DFT results

Crystal; Symmetry; System; Theory; Remark; Formation energy [eV]
tetragonal SrMg8Ir4; I4/mmm, No. 139; v_Ir⁰ center, 52-atom supercell, elemental reference states; DFT-HSE06; doubtful: it includes the strain energy of another functional's geometry; 1.83